Simulation summary

ωB97X-V run on an intermediate of the gas-phase reaction WCl5 + Si(NH2)4 → W(NHSi(NH2)3)Cl4 + HCl, doublet, whose only reacting bonds are the old H-N and the new W-N; second reactant: a molecular model of an amino group; surface modeled: silicon nitride finished: distance between the W and Cl atoms whose bond is broken in the reaction = 3.97 Å, MBO(W–Cl) for the bond broken during the reaction = 0.06, distance between the H and N atoms whose bond is broken in the reaction = 1.05 Å, MBO(H–N) for the bond broken during the reaction = 0.81, tungsten–nitrogen distance for the bond that the reaction forms = 2.20 Å, MBO of the W–N bond that forms in the reaction = 0.65
ωB97X-D3(BJ) run on the product complex of the gas-phase ligand exchange WCl6 + Al(C2H5)3 → W(C2H5)Cl5 + Al(C2H5)2Cl, singlet finished: distance between the W and Cl atoms whose bond is broken in the reaction = 4.56 Å, MBO(W–Cl) for the bond broken during the reaction = 0.00, distance between the Al and C atoms whose bond is broken in the reaction = 3.47 Å, MBO(Al–C) for the bond broken during the reaction = 0.00, tungsten–carbon distance for the bond that the reaction forms = 2.14 Å, MBO of the W–C bond that forms in the reaction = 1.00
PBE0-D3(BJ) run on gaseous WCl4(NMe2)2 finished: W-Cl bond length (central atom to ligand) = 2.333 Å, W-N bond length (central atom to ligand) = 1.970 Å, central W atomic charge from intrinsic atomic orbitals = 1.40 e, net atomic charge of the central tungsten atom by Bader partitioning = 2.58 e